| formula | system | method | remark | result |
|---|---|---|---|---|
| cassiterite (SnO$_2$) | Ta-Al pair (Ta$_{\mathrm{Sn}}$–Al$_{\mathrm{Sn}}$), charge +1, spin 1/2, about Cs symmetry, nucleus: Sn with 6 O at 2.05 to 2.10 Å, 4.64 Å from the atom with the most spin, mean of 2 alike | DD-PBE0 on HSE06 geometries | the isotropic part lacks core polarization | isotropic ¹¹⁹Sn hyperfine coupling constant A$_{iso}$ 28.6 MHz; anisotropic part (A∥ − a)/2 of the ¹¹⁹Sn hyperfine interaction -1.57 MHz |
| diamond cubic Si | Te-Pt pair (Te$_{\mathrm{Si}}$–Pt$_{\mathrm{Si}}$), net spin 0 μB at charge +2 and 1 μB at charge +1 | DD-r2SCAN | - | mass-weighted lattice relaxation ΔQ between the +2 and +1 charge states 1.93 amu^½ Å; largest shift in atomic position between the relaxed +2 and +1 charge states 0.10 angstrom |